At the LDA level, Na2HgO2 (space group I4/mmm, no. 139) (remark: doubtful) shows a frequency of the lowest Γ-point optical mode (negative values denote imaginary frequencies) of 124.7 cm-1.